DFT results

transition-state theory on optB88-vdW//r2SCAN+rVV10 predicts that the reaction Hf(NMe2)4 → HfC8H24N4(H)* (in which the surface's O-H bond parts, with what it took from the surface in brackets; Hf(NMe2)4 = tetrakis(dimethylamido)hafnium) at a full inhibitor layer of 1,3-dimethylimidazol-2-ylidene (bound by IMe + H* → C5H9N2*; 0.8 per nm²) on amorphous HfO2 with 6.7 OH per nm² (1.19 nm² cell, gas at 10 Pa) (remark: not checked against measurements; crowded by its periodic images; one patch of a glass that a learned potential made; with estimated vibrations) has a decadic logarithm of the rate coefficient in s⁻¹ for reaction out of the adsorbed state at 250 °C of 9.6.

PBEsol gives Ba-substituted Pbca HfO₂ (antipolar orthorhombic), Ba/(all cations) = 3.12%, compensating O vacancy site fraction = 1.56% (epitaxial constraint: polar phase (001), biaxial strain +2%, orientation of lowest energy for this phase, 1 SQS, Hf₃₁BaO₆₃) (remark: not checked against measurements) a film energy relative to the polar orthorhombic phase (Pca2_1) film of -30.6 meV per formula unit.

r2SCAN-D4//ωB97X-D3(BJ) gives the gas-phase reaction e + SiHCl₂Br → SiCl₂Br + H⁺ + 2e (remark: not checked against measurements) a 0 K thermochemical limit for the reaction of 17.23 eV.

scalar-relativistic r2SCAN gives a pair of neutral Mn and Y atoms in vacuum (lowest-energy electronic state found) an excitation energy from the lowest to the next electron configuration found at 0.3 Å of 0.04 eV, an excitation energy from the lowest to the next electron configuration found at 0.35 Å of 0.30 eV, an excitation energy from the lowest to the next electron configuration found at 0.4 Å of 0.64 eV, an excitation energy from the lowest to the next electron configuration found at 0.45 Å of 0.24 eV, an excitation energy from the lowest to the next electron configuration found at 0.5 Å of 0.07 eV and an excitation energy from the lowest to the next electron configuration found at 0.6 Å of 0.72 eV.

HSE06 gives interstitial H near the interface of amorphous Al2O3 on amorphous InGaZnO4 (6.5 Å into the amorphous InGaZnO4 from interface 2, bonded to 1 O at charge +1, bonded to 2 Zn at charge -1) (remark: one site in one model; one charge is only metastable; the glass itself may hold the carrier; this method missed its lab check; includes rebonding) an offset ΔQ of the potential energy minima in the configuration coordinate diagram, +1/-1 of 19.9 amu^½ Å.

rev-vdW-DF2 gives Ti(NH3)CpCl3 adsorbed on N/Ti-terminated TiN(100) a shortest adsorbate-to-substrate Cl–Ti bond distance of 2.55 Å, a max. Ti-C bond length (adsorbate) of 2.40 Å, a largest C-C bond length inside the adsorbate of 1.43 Å, a max. Ti-Cl bond length (adsorbate) of 2.48 Å and a Ti–N bond length in the adsorbate of 2.25 Å.

ωB97M-V/SMD//B3LYP-D4 predicts that SiHF₂-H oxidation at the Si-H bond (oxidant: AcOOH, solvent: water) (explicit solvation by 3 extra waters, 1 molar etchant, oxidation in more than one elementary step) (remark: this method missed its lab check) has a gas-phase electronic contribution to the activation free energy at 25 °C of 42.6 kJ mol⁻¹, a ΔΔG‡_solv (continuum model, 25 °C) of -16.7 kJ mol⁻¹, a zero-point energy contribution to the Gibbs free energy of activation at 25 °C of 2.0 kJ mol⁻¹, a thermal enthalpy term in the activation free energy at 25 °C of -1.6 kJ mol⁻¹ and an entropic barrier −TΔS‡ at 25 °C of 52.7 kJ mol⁻¹.

PBEsol on HSE06 geometries predicts that Cu on Al's site in α-Al2O3 (R-3c) (charge 0, spin 1, about C3 symmetry, nucleus: O with 3 Al at 1.84 to 1.95 Å and 1 Cu at 1.93 Å, 1.93 Å from the atom with the most spin, mean of 3 alike) has an isotropic part of the ¹⁷O hyperfine tensor of -22.7 MHz, a uniaxial hyperfine constant b of the oxygen-17 nucleus (A∥ = a + 2b) of -13.1 MHz, a ¹⁷O CQ of -3.58 MHz and a N↑ − N↓ in the atom's Voronoi cell of 0.151 electrons.